First-principles data

YAl7N8 (Cm) was studied in r2SCAN, where its energy of formation equals -1.52 eV/atom.
Be$_8$GeSi$_2$As$_2$Se$_7$ (#115) (temperature: 300) was studied in r2SCAN, where its lattice thermal conductivity in its best direction at 300 K by the Boltzmann equation in r2SCAN equals 74.34 W/(m K), its mean lattice thermal conductivity with one isotope of each element at 300 K by the Boltzmann equation in r2SCAN equals 98.83 W/(m K), its share of the heat-carrying phonons' scattering that is by four-phonon collisions at 300 K by the Boltzmann equation in r2SCAN equals 6.7 %, its free path beyond which half of the heat is carried at 300 K by the Boltzmann equation in r2SCAN equals 126.8 nm, its lattice thermal conductivity along a at 300 K by the Boltzmann equation in r2SCAN equals 74.34 W/(m K) and its lattice thermal conductivity along b at 300 K by the Boltzmann equation in r2SCAN equals 74.34 W/(m K).